compound & space group & system & theory & DOS within ~0.4 eV of E$_{F}$ [states/eV per atom] \\
\hline
LaPt$_{4}$Ag & F-43m, #216 & Pd$_{Pt}$ center, 1 of 16 replaced & r2SCAN+rVV10 & 0.555 \\